polar orthorhombic (Pca21) Hf$_{0.25}$Zr$_{0.75}$O$_2$ with La on 6.25% of the cation sites and compensating vacancies on 1.56% of the O sites (zero pressure, single Zr$_{23}$Hf$_7$La$_2$O$_{63}$ SQS realization, uniform (no nucleation or domain walls) switching via Pbcm with through-plane O displacement past the cations) was studied in HSE06 on r2SCAN+rVV10 geometries (remark: not checked against measurements), where its activation barrier for ferroelectric switching equals 157.1 meV per formula unit.
o-ZrO$_2$ (Pca2₁, polar) ((101) film, ε$_{biax}$ = 0%, homogeneous ferroelectric switching, layer-swapping path (polar to spacer, spacer to polar)) was studied in HSE06 on r2SCAN+rVV10 geometries (remark: not checked against measurements; may be too low, as this method's own top may lie elsewhere; another path to the same state is lower), where its activation barrier for ferroelectric switching equals 44.5 meV per formula unit.